Computed values

[DFT-PBEsol] In3NP2 in P3m1, neutral vacancy on the In sublattice (V_In) (site 4 of 6), 36-atom cell, chemical potentials of the pure elements: energy of formation = 3.1 eV
[DFT-r2SCAN] Y2Al in Pnma, (001) surface, 14.1 Å film (remark: doubtful: it includes the strain energy of another functional's geometry): surface energy σ = 1.3 J/m²
[PBEsol+DMFT] LaPdGaAl2, (100) film, about 9 Å thick ({100} on the underlying tetragonal axes): maximum long-time d-shell magnetic moment in the paramagnetic phase = 0.000 μ_B, max. instantaneous d moment = 0.698 μ_B, effective mass enhancement = 1.002
[DFT-HSE06] (110)-oriented CuAu2Pd2 surface in C2/m, film 3.5 angstroms in thickness: theoretical band-gap energy = 0.0 eV
[DFT-HSE06] Nb5SnGe2 in Fmmm: DOS near E_F (about ±0.4 eV) = 0.348 states/eV per atom
[PBE0] Eu3B2O6 in R-3c, neutral vacancy on the O sublattice (V_O), 44 atoms per supercell: theoretical largest gap near E_F = 2.981 eV, theoretical HOMO-LUMO energy gap ΔE_HL = 2.981 eV, total spin moment m_s of the cell = 84 μ_B, maximum spin magnetic moment on a single atom = 6.845 μ_B
[rVV10] ZnP2O4H4 in Pmma, neutral P interstitial, 44-atom cell: total spin moment m_s of the cell = 1 μ_B, maximum spin magnetic moment on a single atom = 0.125 μ_B
[HSE12s] (010)-oriented GaInNAs surface in Cm, film 9.2 angstroms in thickness (remark: doubtful: this k-mesh is coarse for a metal): E_vac − E_CBM = 4.4 eV